DFT results

BaSrSn<sub>4</sub>O<sub>6</sub> (space group #38) | AM05 (remark: doubtful: it includes the strain energy of another functional's geometry) | formation energy -1.8 eV per atom
BiSbSe3 (space group Cm) | PET-MAD-S 1.6+D3(BJ) (machine-learned potential) | formation energy -0.4 eV per atom
V<sub>3</sub>Zn<sub>3</sub>Al (space group #176) | r2SCAN meta-GGA | formation energy -0.1 eV per atom
Zr<sub>2</sub>TiCo<sub>6</sub>P<sub>6</sub> (space group #69) | SevenNet-0 (machine-learned potential) | formation energy -0.9 eV per atom
Pd<sub>6</sub>Au<sub>5</sub>Zn (space group #71) | SCAN+rVV10 (remark: doubtful: it includes the strain energy of another functional's geometry) | formation energy -0.2 eV per atom
Zr5O8 (space group R-3m) | r2SCAN meta-GGA | formation energy -3.2 eV per atom
PdPtGe (space group #119) | PET-MAD-S 1.6 (machine-learned potential) | formation energy -0.5 eV per atom
TaMoS2Se2 (space group P2/m), sheet, 1 layer | r²SCAN+D3(BJ) | formation energy -0.9 eV per atom
Sc<sub>4</sub>AsTe<sub>2</sub>Se<sub>2</sub> (space group #12) | r2SCAN meta-GGA | formation energy -1.6 eV per atom
MnIr2Al3 (space group P4/mmm) | r²SCAN+rVV10 | formation energy -0.8 eV per atom
Mg<sub>2</sub>LaPrPt<sub>2</sub>In<sub>6</sub> (space group #25) | MACE-MPA-0 (machine-learned potential) | formation energy -0.6 eV per atom
RbBaHgBi (space group F-43m) | SCAN (remark: doubtful: it includes the strain energy of another functional's geometry) | formation energy -0.7 eV per atom
SrMgAg (space group #129) | OFR2 (remark: doubtful: it includes the strain energy of another functional's geometry) | formation energy -0.2 eV per atom
Fe2Ni3Cu (space group P4/mmm) | r2SCAN meta-GGA | formation energy 0.0 eV per atom
ordered MoS<sub>0.5</sub>Te<sub>1.5</sub> (space group #31) | rev-vdW-DF2 (remark: doubtful: it includes the strain energy of another functional's geometry) | formation energy -0.4 eV per atom
AgZn4 (space group I4/m) | SevenNet-0 (machine-learned potential) | formation energy -0.1 eV per atom
La<sub>5</sub>In<sub>3</sub> (space group #140) | PET-MAD-S 1.6 (machine-learned potential) | formation energy -0.6 eV per atom
MoAl4 (space group I4/m) | DFT-LDA (remark: doubtful: it includes the strain energy of another functional's geometry) | formation energy -0.2 eV per atom
TaV<sub>3</sub>O<sub>10</sub> (space group #1) | vdW-DF (remark: doubtful: it includes the strain energy of another functional's geometry) | formation energy -2.7 eV per atom
Na2Li2V4SeS7 (space group Cm) | r²SCAN+D3(BJ) (remark: doubtful: it includes the strain energy of another functional's geometry) | formation energy -1.3 eV per atom
MoCoSi (space group #62) | AM05 (remark: doubtful: it includes the strain energy of another functional's geometry) | formation energy -0.6 eV per atom
Fe6SiSnGe (space group P-6) | WC | formation energy -0.1 eV per atom
TaPdTe<sub>2</sub> (space group #14) | HSE06+D3(BJ) (remark: doubtful: it includes the strain energy of another functional's geometry) | formation energy -0.4 eV per atom
CuBSTe (space group #24) | PET-OMat-S (machine-learned potential) | formation energy 0.0 eV per atom